DFT results

[rev-vdW-DF2] reaction Mo(Cp)* → Mo(cyclo[CCHCHCHCH])* + H* on Mo(111) (remark: this method missed its lab check): activation barrier from the adsorbed reactant = 1.21 eV
[r2SCAN ΔSCF on r2SCAN+rVV10 geometries] (100) surface of Si0.5Ge0.5 with each dimer capped by OH at silicon and H at germanium, the groups alternating sides along the row, O atom (in OH; bonded to H, and to Si of the surface) of reacted H2O2 (split into O (on Si), OH (on Si) and H2O (with OH from the slab, with no bond to the surface)), adsorption density 0.82 nm⁻² (remark: one random arrangement of the alloy; other products may be lower): core-level O 1s binding energy (from the vacuum level of the adsorbate-free surface, calibrated to one measured line) = 536.63 eV
[scalar-relativistic LDA] isolated Sc⁰–Kr⁰ atom pair, lowest electronic state found, unrestricted calculation (remark: unlike r2SCAN's): net number of unpaired spins (1 Å apart) = 1, net number of unpaired spins (1.1 Å apart) = 3, net number of unpaired spins (1.2 Å apart) = 1
[scalar-relativistic r2SCAN] isolated Ni⁰–Sn⁰ atom pair, stationary Ni atom bombarded by Sn at the stated lab energy, classical treatment, repulsive wall only, lowest state found (remark: not checked against measurements): nuclear stopping cross section (at 302 eV) = 578 eV Å², nuclear stopping cross section (at 907 eV) = 1110 eV Å², nuclear stopping cross section (at 3023 eV) = 2000 eV Å², nuclear stopping cross section (at 9068 eV) = 3210 eV Å²
[transition-state theory on r2SCAN+rVV10] bare Cu(111), reaction SiH2I2 → SiH2I* + I* at a full inhibitor layer of butanethiol (bound by BuSH → C4H9S* + ½ H2; 6.1 per nm²), 1.48 nm² cell, gas at 10 Pa (remark: not checked against measurements; a higher saddle may lie on the way; no saddle was found; other bonds change too; the inhibitors move aside, over an unknown barrier; the product can fall back, so it assumes a further step that takes 1 s; the products lie above the transition state; with estimated vibrations): log10 of the net rate per site in s⁻¹, ignoring competing reactions (250 °C) = -29.3, log10 of the net rate per site in s⁻¹, ignoring competing reactions (400 °C) = -25.5, log10 of the net rate per site in s⁻¹, ignoring competing reactions (550 °C) = -23.0
[HSE06 (partly with r2SCAN force constants) + T-matrix and Boltzmann transport] 2H-AlN, Bi on Al's site, charge +2, no free-carrier scattering, 1e20 defects/cm³ (remark: the same calculation in r2SCAN missed its lab check on dopants that give free carriers; the defect's scattering is probably a little low; from a small supercell, whose images affect the defect strongly): mean phonon-defect scattering rate from the force-constant change alone (2 THz) = 0.20 ns⁻¹, mean phonon-defect scattering rate from the force-constant change alone (3 THz) = 1.2 ns⁻¹, mean phonon-defect scattering rate from the force-constant change alone (4 THz) = 4.5 ns⁻¹, mean phonon-defect scattering rate from the force-constant change alone (6 THz) = 51 ns⁻¹, mean phonon-defect scattering rate from the force-constant change alone (8 THz) = 93 ns⁻¹, mean phonon-defect scattering rate from the force-constant change alone (12 THz) = 47 ns⁻¹
[PBEsol on r2SCAN+rVV10 geometries] 180° domain wall on the (11-20) plane in wurtzite Ga0.933Sc0.067N, armchair polarity-inversion boundary, single sample of random alloy occupancy over 240 sites (remark: not checked against measurements): wall energy = 335 mJ/m², mean barrier for the wall to move one step, held flat = 285 mJ/m²
[B2GP-PLYP-D3(BJ)//ωB97X-D3(BJ)] gaseous Ti(NEt2)⁺, triplet, rearranged, cation of: (diethylamido)titanium (remark: the singlet is spin-contaminated, so the true gap is probably about twice this): electronic energy of the singlet relative to the triplet = 0.41 eV